Simulation summary

Al2La3Si4 (C2/m); r2SCAN; reflection dip wavelength λ_dip 480 nm; reflectivity at the dip 38 %